DFT results

Calculations on Zn2GaNO2 (Cmc21) with SevenNet-l3i5 (machine-learned potential) yield a bulk modulus B_0 of 139 GPa. Calculations on hexagonal dizirconium silicide (P-62m, hexagonal) with HSE06 yield a bulk modulus B_0 of 136 GPa. With PBEsol, we obtain for tetragonal ordered SrMg0.8Zn0.2 (P4/mmm, tetragonal) a bulk modulus B_0 of 22 GPa. With LDA, we obtain for monoclinic CaK2Br4 (C2/m, monoclinic) a bulk modulus B_0 of 20 GPa. With HSE06, we obtain for orthorhombic Pt2Co3Fe3 (Fmmm, orthorhombic) (remark: doubtful: it relaxed to a cell whose proportions differ from the given one's by over 8%) a bulk modulus B_0 of 166 GPa. With PET-MAD-S 1.6 (machine-learned potential), we obtain for orthorhombic Sc4PTeS2 (Imma, orthorhombic) a bulk modulus B_0 of 86 GPa. Calculations on tetragonal Pd4Cr (I4/m, tetragonal) with MACE-MPA-0 (machine-learned potential) (remark: not the ground state) yield a bulk modulus B_0 of 150 GPa. With PET-OMAD-S (machine-learned potential), we obtain for tetragonal Au8Nb (I4/mmm, tetragonal) a bulk modulus B_0 of 166 GPa. Calculations on Sr3Cu2Ge3 (Cmcm) with PBEsol yield a bulk modulus B_0 of 48 GPa. With PBEsol, we obtain for Ba3CaPt6Cu2 (R3m) a bulk modulus B_0 of 112 GPa. Calculations on trigonal Ga2Co3Fe (P-3m1, trigonal) with PBEsol yield a bulk modulus B_0 of 210 GPa. Calculations on monoclinic Zn6Ag3Au2 (C2/m, monoclinic) with PBEsol yield a bulk modulus B_0 of 106 GPa. With r2SCAN, we obtain for BaMnRhP2 (I-4m2) a bulk modulus B_0 of 93 GPa. Calculations on Co14AgRh (Cm) with MACE-MPA-0 (machine-learned potential) yield a bulk modulus B_0 of 186 GPa. Calculations on monoclinic ordered AlAs0.4Sb0.6 (Cm, monoclinic) with PET-OMat-S (machine-learned potential) yield a bulk modulus B_0 of 55 GPa. Calculations on trigonal ZnMn8Ti2Hf (P3m1, trigonal) with PET-OMat-S (machine-learned potential) yield a bulk modulus B_0 of 172 GPa. With r2SCAN, we obtain for orthorhombic MnRbKF5 (Pmmm, orthorhombic) a bulk modulus B_0 of 26 GPa. With PBEsol, we obtain for monoclinic Pb2Li2S3 (C2/m, monoclinic) a bulk modulus B_0 of 29 GPa. Calculations on tetragonal Co2TaTi (P4/mmm, tetragonal) with PBEsol yield a bulk modulus B_0 of 225 GPa. Calculations on orthorhombic Hg4CdS2Se3 (Imm2, orthorhombic) with PET-OMat-S+D3(BJ) (machine-learned potential) yield a bulk modulus B_0 of 51 GPa. With PET-MAD-S 1.6+D3(BJ) (machine-learned potential), we obtain for In2Ga2AsSb3 (Amm2) a bulk modulus B_0 of 49 GPa. Calculations on orthorhombic V3B2 (Cmcm, orthorhombic) with MACE-MPA-0 (machine-learned potential) (remark: doubtful: it relaxed to a cell whose proportions differ from the given one's by over 8%) yield a bulk modulus B_0 of 203 GPa. Calculations on monoclinic Sn3Ge5Si4 (Pm, monoclinic) with PET-OMat-S (machine-learned potential) yield a bulk modulus B_0 of 56 GPa. With MACE-MPA-0 (machine-learned potential), we obtain for monoclinic Zn7Ir3 (C2/m, monoclinic) a bulk modulus B_0 of 143 GPa.